DFT results

When rhombohedral Be₂BO₃F in R32, no. 155 is calculated with r²SCAN, the bulk modulus is 132 GPa.

When tetragonal W-Fe compound WFe₂ in I4/mmm, no. 139 is calculated with r²SCAN, the formation energy is 0.12 eV/atom.

When rhombohedral Mn-Co compound Mn₃Co₂ in R-3m, no. 166 is calculated with r²SCAN, the formation energy is -0.13 eV/atom.

We ran r²SCAN on the (101) tetragonal La-Pd-Al compound LaPd₂Al₂ surface in P4/nmm, no. 129 and found that its work function is 3.11 eV.